First-principles data

SrPtAs in P6_3/mmc, No. 194, (10-10) slab, half a plane of Sr termination above PtAs by r2SCAN -> specific surface energy 1.14 J/m²
Na2UO2(BO3) in Cmcm, No. 63, (001) slab, half a plane of Na termination above O by r2SCAN+U -> specific surface energy 0.89 J/m²
Li4Si2H in Cmmm, (010) surface, ending in half a plane of Li2H over Li by r2SCAN -> specific surface energy 0.57 J/m²
La4Pt2Bi in Cmcm, No. 63, (001) slab, half a plane of LaBi termination above La by r2SCAN -> specific surface energy 0.76 J/m²
TaAgAu in P4/nmm, No. 129, (100) slab, TaAgAu termination above TaAgAu by r2SCAN -> specific surface energy 1.71 J/m²
Gd2CCl in R-3m, No. 166, (01-12) slab, Gd termination above CCl by r2SCAN -> specific surface energy 1.15 J/m²
Y3Rh3Ga8 in Immm, No. 71, (001) slab, YGa2 termination above 2 Ga by r2SCAN -> specific surface energy 1.23 J/m²
Al6(BO3)5F3 in P63/m, (10-10) surface, ending in half a plane of F over 2 O by r2SCAN -> specific surface energy 1.22 J/m²
La2RhGa in P2_1/m, No. 11, (001) slab, La termination above Ga by r2SCAN -> specific surface energy 0.90 J/m²
Rh2MoO6 in P4_2/mnm, No. 136, (110) slab, 3 O termination above Rh4Mo2O6 by r2SCAN -> specific surface energy 1.15 J/m²
SiAsSe3 in R-3, No. 148, (10-17) slab, Se termination above Se (out of SiSe), Si (out of SiSe), Se, As and Se by r2SCAN+rVV10 -> specific surface energy 0.30 J/m²
Sr2BN2I in P2_1/m, No. 11, (001) slab, SrNI termination above B by r2SCAN -> specific surface energy 0.40 J/m²
Pd4Sb in I4/m, No. 87, (110) slab, half a plane of Sb termination above Pd by r2SCAN -> specific surface energy 1.30 J/m²
Gd5Fe2B6 in R-3m, (10-11) surface, ending in half a plane of B over Gd, Gd, 2 B and Fe by r2SCAN -> specific surface energy 1.60 J/m²
hexagonal Ge2Sb2Te5, (01-11) slab, Te termination above Ge by r2SCAN+rVV10 -> specific surface energy 0.43 J/m²
Ca(N3)2 in Fddd, No. 70, (001) slab, half a plane of N termination above Ca by r2SCAN -> specific surface energy 0.34 J/m²